| Compound | Symmetry | System | Functional | Mean nearest-neighbour distance [Å] | Geometric slab thickness excluding atomic radii [Å] | Shortest interatomic distance d_min [Å] |
|---|---|---|---|---|---|---|
| (010)-oriented Al3InP4 surface | Cm | 5.9 Å thick layer | HSE06 | 2.354 | 4.474 | 2.301 |